{"compound": "Mo(PF3)4* on Mo(110)", "method": "optB88-vdW//rev-vdW-DF2", "remark": "the same calculation in rev-vdW-DF2 missed its lab check", "E_form using solid Mo and HF, PH3 and H2 gases as references [eV]": -10.34}
{"compound": "Bi single atom on free-standing 1L h-BN with a four-atom vacancy cluster (one N plus three neighbours) terminated by 6 H, one per rim atom", "method": "r2SCAN+rVV10", "remark": "not checked against measurements; assumes that the spin changes freely", "through-sheet diffusion barrier from where the atom lands [eV]": 2.73}
{"compound": "gaseous Ta(NtBu)H3", "system": "name: (tert-butylimido)trihydridotantalum", "method": "ωB97M-V without VV10//ωB97X-D3(BJ)", "remark": "not checked against measurements", "mean electronic polarisability at zero frequency [Å3]": 15.7}
{"compound": "freestanding (0001)-oriented film of wurtzite ZnO (P63mc, 3 cation layers thick)", "system": "2×2 cell, with 2 × (F⁻ added on the positive face and H⁺ added on the negative face) per 36 Å² cell", "method": "r2SCAN+rVV10", "remark": "not checked against measurements", "cation layer 1 effective coordination number (layers numbered from the +P face)": 4.3, "cation layer 2 effective coordination number (layers numbered from the +P face)": 4.0, "cation layer 3 effective coordination number (layers numbered from the +P face)": 3.8}